According to r²SCAN, B2 Cs1 Nb1 O6 (space group #31) has an electron effective mass m_n* (density of states) of 1.1 m_e, a N_C (300 K) of 2.9e+19 cm^-3, a splitting between the lowest and second-lowest conduction bands of 0.22 eV, a m_h* of 2.4 m_e, a density-of-states mass m_d* for holes of 4.5 m_e and an effective density of states at the valence band edge at room temperature of 2.4e+20 cm^-3.